Simulation summary

La2YScO6 (lanthanum yttrium scandium oxide) (Amm2), at 10 GPa by DFT (PBEsol) (remark: doubtful) => effective mass of electrons 0.97 mₑ
La3Ti2N3O4 (I-4m2), -3% biaxial strain in the (001) plane by DFT (PBE) => effective mass of electrons 0.42 mₑ
Pb5STe4 (I4/mmm), +1% biaxial strain in the (001) plane by r2SCAN meta-GGA => effective mass of electrons 0.23 mₑ
Rb3Na2Br5 (rubidium sodium bromide) (I4/mmm), at 6 GPa by PBE+D3(BJ) => effective mass of electrons 0.33 mₑ
Li8ZrO6 (lithium zirconium oxide) (R-3) by DFT (PBEsol) (remark: doubtful) => effective mass of electrons 1.81 mₑ
Sc2SeTe2, 2D slab, +2.4% uniaxial strain in its plane, at right angles to a shortest lattice vector by DFT (PBEsol) (remark: doubtful) => effective mass of electrons 0.50 mₑ
Sc2In2AlN5 (scandium indium aluminum nitride) (I4mm), +0.8% uniaxial strain along [001] by DFT (PBE) (remark: doubtful: the gap is so narrow that the bands may be inverted) => effective mass of electrons 0.28 mₑ
Sn4Ge4Se7Te (Pm) by rVV10 (remark: doubtful) => effective mass of electrons 0.20 mₑ
In3Al2As5 (indium aluminum arsenide) (Cm) by DFT (PBE) (remark: doubtful: the gap is so narrow that the bands may be inverted) => effective mass of electrons 0.02 mₑ
Ta2NbSbO10 (Pmm2) by r2SCAN meta-GGA => effective mass of electrons 0.58 mₑ
MgCd4Se2Te3 (I-4m2), -0.75% uniaxial strain along [110] by DFT (PBEsol) => effective mass of electrons 0.07 mₑ
NaLi3C2O6 (C2/m) by DFT (PBE) => effective mass of electrons 0.77 mₑ